the reaction Al(CH3)3* → Al(CH3)2* + CH3* on Al/Ni-terminated NiAl(110) precovered with 2.4 acac per nm², 1.64 nm² cell, acac: acetylacetonate; harmonic transition-state theory on optB88-vdW//rev-vdW-DF2 (remark: the same calculation in rev-vdW-DF2 missed its lab check on clean surfaces' barriers; may be too fast, as any rise to the separated fragments isn't counted); log10 k_f(200 °C) in s⁻¹: 9.9; log10 k_f(300 °C) in s⁻¹: 10.5; log10 k_f(400 °C) in s⁻¹: 10.9; decadic logarithm of the reactive sticking coefficient at 300 °C in the absence of blocking by the layer: -3.2
aq. reaction producing H₂O + GeHF₂(OSiH₃) from H₂O₂ + GeHF₂(SiH₃), undissociated molecules at 1 mol/L in pure water, no explicit solvent; DLPNO-CCSD(T)/CBS//B3LYP-D4 plus ωB97M-V/SMD solvation (remark: checked against only a few measurements); ΔG_rxn at 25 °C: -451.6 kJ/mol
a-SiO₂ surface, OH coverage 4.1 nm⁻², reaction O-H* + O-Zr(NEtMe)3* → (O)2Zr(NEtMe)2* + HNEtMe (later ligand exchange; following O-H* + Zr(NEtMe)4 → O-Zr(NEtMe)3* + HNEtMe; the grafted Zr is bonded to one O of the surface), 1.45 nm² cell; r2SCAN+rVV10 (remark: not checked against measurements; may be largely strain; one patch of a glass that a learned potential made); reaction energy with products at infinite separation: -0.03 eV; reaction energy, final state = products on the surface before desorption: -0.75 eV; desorption energy of the volatile product: 0.72 eV
Cl_Ta defect at a depth of 3.3 Å in N-terminated ε-TaN(10-11); RPBE on rescaled rev-vdW-DF2 geometries (remark: the same calculation in rev-vdW-DF2 missed its lab check on pure metals); Cl-for-Ta substitutional energy with μ(Cl) = E(HCl, gas) − ½E(H₂, gas) and μ(Ta) = E(solid Ta) per atom: 6.58 eV
ZrO₂ in the tetragonal P42/nmc structure with Ca replacing 3.12% of the cations, charge-balanced by vacancies on 1.56% of the O sites, clamped to the polar phase's (001) plane at +1% biaxial strain, in its own lowest orientation, one quasi-random Zr31CaO63 cell; r2SCAN+rVV10 (remark: not checked against measurements); shortest pseudocubic lattice parameter: 5.064 angstrom; median of the three pseudocubic lattice parameters: 5.115 angstrom; longest cell edge in the pseudocubic setting: 5.326 angstrom
bare TiN (100) substrate, N atom (bonded to 2 C and Si, and to Ti of the surface; one of 2 alike) of intact adsorbed SiH(NMe2)3, coverage 0.86 per nm²; RPBE ΔSCF on r2SCAN+rVV10 geometries (remark: not checked against measurements; the hole is probably overscreened in this small cell); work-function-corrected N 1s BE shift (adsorbate-free surface Φ added) relative to N coordinated to 2 C and one Si in tris(dimethylamino)silane (TDMAS) vapor: -1.60 eV
gas-phase reaction Lu(NH2)3 → Lu(NH2)2 + NH2; ωB97M-V//PBE0-D3(BJ) in PySCF (remark: not checked against measurements); BDE at 298 K: 409.2 kJ/mol
initially bare wurtzite ZnO(10-10) with 3.0 O/nm² each replaced by 2 Br, reaction O(surface) + Br2(g) → 2 Br(surface) + 1/2 O2(g), 1.34 nm² cell; HSE06//r2SCAN+rVV10 (remark: not checked against measurements; a rebuilt layer, which a real surface needn't reach); avg. reaction energy, zero to current coverage: -0.97 eV
β-Si₃N₄ (space group P6₃/m, no. 176), C dopant on a Si site adjacent to an O dopant on a N site, in its lowest form at each charge; DD-r2SCAN (remark: not checked against measurements); relaxation volume of the defect with charge 0: -5.5 Å^3
breithauptite (NiSb) (space group P63/mmc); r2SCAN (remark: not checked against measurements); ballistic-limit conductance per cross-sectional area, current crossing the (0001) plane: 0.786 ×10¹⁵ S/m²; ballistic-limit conductance per cross-sectional area, current crossing the (10-10) plane: 0.757 ×10¹⁵ S/m²; ballistic-limit conductance per cross-sectional area, current crossing the (11-20) plane: 0.760 ×10¹⁵ S/m²; ballistic-limit conductance per cross-sectional area, current crossing the (10-11) plane: 0.736 ×10¹⁵ S/m²; direction-averaged specific Sharvin conductance: 0.743 ×10¹⁵ S/m²
rutile SnO₂ (space group P4₂/mnm, no. 136), Mg dopant on a Sn site, charge 0, spin 1, about C2v symmetry; PBEsol on HSE06 geometries (remark: not a gapped ground state in this method); spin population summed over all Mg atoms: -0.01 electrons; spin population summed over all O atoms: 2.05 electrons; spin population summed over all Sn atoms: -0.05 electrons
hexagonal 2H-MoSe₂ (P63/mmc) with Se sites 2.08% occupied by As (6.7×10²⁰ dopants/cm³), bulk layered crystal, periodic array of neutral dopants, at the undoped r2SCAN+rVV10 lattice, no spin-orbit coupling; HSE06 on r2SCAN+rVV10 geometries (remark: not checked against measurements); band velocity at E_F normalised to the undoped value after correction for band folding by the dopant array: 1; Bloch character of the unfolded band at the Fermi energy: 79 %; As band character at E_F: 4.3 %; host band weight on the substitution site before doping (at the Fermi surface): 0.5 %
fully strained (unrelaxed in-plane) epitaxial Nb layer on V(100), 2 monolayers; r2SCAN+rVV10 (remark: the slab's magnetism may be an artefact); work function Φ: 4.41 eV; shortest adlayer–V(substrate) interatomic distance, first adlayer: 2.52 angstrom; average Bader charge of the first-layer atoms: 0.00 e; top-layer spin magnetic moment per atom (Hirshfeld, absolute value): 0.00 μB; top-layer d-band center, ε_d − E_F: 0.66 eV
amorphous InGaZnO₄ (a-InGaZnO₄), Zn atom (bonded to 4 O; to 5 O without the defect; 2.48 Å from the defect) at an O vacancy holding two H (charge +2; as one H on metal and a hydroxyl; the missing O was bonded to 2 In, 1 Ga and 1 Zn; nearest metals Ga at 2.0 Å, In at 2.2 Å, Zn at 2.5 Å, In at 2.5 Å and Zn at 3.2 Å); r2SCAN (remark: not checked against measurements; a learned potential made the glass; without the cell's charged background, about 0.2 eV higher per unit of positive charge; with the core hole its sign may differ); initial-state Zn 1s core-level binding energy shift relative to the Zn average in the defect-free film: 0.13 eV; initial-state ΔBE(Zn 1s) vs. the same atom without the defect: 0.35 eV
a-Al₂O₃/a-SiO₂ interface with a nearby oxygen vacancy, 5.9 Å into the amorphous SiO2 from interface 2, at a site bonded to 2 Si; HSE06 (remark: one site in one model); total spin magnetic moment (q = 0): 0.00 μB; R_min(Si-Si) across the vacancy (charge 0): 2.42 angstrom
Mo (space group Im-3m, no. 229), freestanding 0.45 nm thick membrane with (110) surface orientation, made, 2 atomic layers, 300 K, current along [1-1-1]; r2SCAN (remark: not checked against measurements); ballistic conductance normalised to width: 10.1 G₀/nm; G_ballistic/A: 1.75 ×10¹⁵ S/m²; (G_bal/A)/(G_bal/A)_bulk: 1.46; relative conductivity σ/σ_bulk (constant-τ approximation, same τ for both): 1.17